First-principles data

| Crystal | System | Method | Remark | ¹⁷O quadrupolar coupling constant C_Q [MHz] |
|---|---|---|---|---|
| a-InGaZnO4 model prepared by cooling at 270 K/ps | O atom (bonded to 2 Ga and 1 Zn; 2.48 Å from the defect) at an O vacancy holding two H (charge 0; as two H on metals; the missing O was bonded to 1 In, 1 Ga and 2 Zn; nearest metals Ga at 1.8 Å, Zn at 2.0 Å, In at 2.2 Å, Zn at 2.3 Å and In at 3.6 Å) | HSE06 on r2SCAN geometries | such values missed their lab check; a learned potential made the glass | 6.30 |